formula  symmetry  system  theory  remark  result
β-Si3N4  P63/m  vacancy of N, charge +2, spin 1/2, on the N site with 3 Si at a mean 1.73 Å, about Cs symmetry, nucleus: N with 3 Si at 1.68 to 1.76 Å, 1.68 Å from the atom with the most spin, mean of 2 alike  r2SCAN on HSE06 geometries  this charge is never the stable one  e²Qq/h (¹⁴N) -1.87 MHz; integrated spin magnetization in the atom's Voronoi volume 0.044 electrons
m-HfO₂  -  O-site N next to Hf-site Si, charge +2, spin 1/2, on the O site with 3 Hf at a mean 2.08 Å, about C1 symmetry, nucleus: N with 1 O at 1.36 Å, 1 Si at 1.82 Å and 1 Hf at 2.22 Å, part of the defect and with the most spin  r2SCAN on HSE06 geometries  the sign means little, as η is near 1  e²Qq/h (¹⁴N) -5.18 MHz
sinoite (Si₂N₂O)  -  Si-site Al next to an interstitial H atom, charge -1, spin 1/2, about C1 symmetry, nucleus: N with 2 Si at 1.68 Å and 1 Al at 1.84 Å, 2.46 Å from the atom with the most spin  DD-PBE0 on HSE06 geometries  this charge is never the stable one; the sign means little, as η is near 1  e²Qq/h (¹⁴N) -1.48 MHz
wurtzite GaN  -  Ga-site Ti, charge 0, spin 1/2, about Cs symmetry, nucleus: N with 3 Ga at 1.93 to 1.94 Å and 1 Ti at 2.01 Å, 2.01 Å from the atom with the most spin, mean of 2 alike  r2SCAN on HSE06 geometries  -  e²Qq/h (¹⁴N) -1.62 MHz; integrated spin magnetization in the atom's Voronoi volume 0.012 electrons